A random substitutional alloy of NiMgV₂O₇ in No. 14 was studied in r2SCAN+U, where its mixing energy equals 0.0 meV per atom, its interaction parameter of mixing Ω_mix equals 0.001 eV per shared site and its net spin magnetic moment per atom equals 0.00 Bohr magnetons per atom.

A random substitutional alloy of Ti₀.₇₅Ir₀.₂₅O₂ in No. 136 was studied in r²SCAN, where its mixing energy equals 32.9 meV per atom, its interaction parameter of mixing Ω_mix equals 0.527 eV per shared site and its net spin magnetic moment per atom equals 0.02 Bohr magnetons per atom.